According to DFT-r2SCAN, TaMoRuPt (space group Pmmm) has an electron-phonon resistivity at 300 K of 12.3 micro-ohm cm. At the TM level, Ir3In2Al (space group P4/mmm) shows a calculated E_gap of 0.00 eV. At the WC level, CaLaAgGa intermetallic (space group F-43m, #216) (fixed CaLaCuGa cell) shows a N(E) within ~0.2 eV of EF of 0.667 states/eV per atom and a mean Fermi velocity ⟨vF⟩ of 4.453 10⁵ m/s. At the vdW-DF2 level, Sc2Te2S (space group R-3m, #166) shows an average volume per atom of 29.0 A^3/atom. At the DFT-HSE06 level, famatinite-type Cu3AsSe4 (+1.6% uniaxial deformation along [001], cell otherwise fixed) (remark: doubtful) shows a calculated direct gap Eg,dir of 0.362 eV. As measured, unstrained Cu3AsSe4 (I-42m) has a band gap of 0.88 eV (298 K). At the DFT-PBEsol level, the scandium aluminum tantalum oxide ScAlTa2O8 (space group Imm2, #44) shows an average volume per atom of 11.1 A^3/atom. According to DFT-PBEsol, Sr2CAs2ClBr (space group Cm, #8) (-0.5% uniaxial deformation along [010]) (remark: without LO-TO splitting) has a maximum zone-center phonon frequency (no LO-TO splitting) of 1096 1/cm. According to PBEsol+D3(BJ), MgAlBF8 (space group Cm, #8) has a formation energy from the elements of -3.21 eV atom⁻¹. At the DFT-PBEsol level, TiIr3 intermetallic (space group Pm-3m, #221) (fixed TiNi3 cell) shows a N(E) within ~0.2 eV of EF of 0.460 states/eV per atom, a mean Fermi velocity ⟨vF⟩ of 6.782 10⁵ m/s, an unscreened plasma energy averaged over polarisation directions of 7.847 eV and a product of resistivity and electron mean free path, averaged over directions of 6.316 10⁻¹⁶ Ω m². At the DFT-HSE06 level, hcp cadmium (remark: without LO-TO splitting) shows a maximum zone-center phonon frequency (no LO-TO splitting) of 83 1/cm. At the DFT-HSE06 level, LaAg2Al2 intermetallic (space group I4/mmm, #139) (+2% uniaxial deformation along [110]) shows a N(E) within ~0.2 eV of EF of 0.439 states/eV per atom, an energy relative to the unstrained structure of 2.111 meV/atom and a longitudinal stress in uniaxial tension (+) or compression (−) of 1.508 GPa. According to DFT-HSE06, MnAuGa (space group P63/mmc) (remark: doubtful) has an average volume per atom of 17.0 A^3/atom.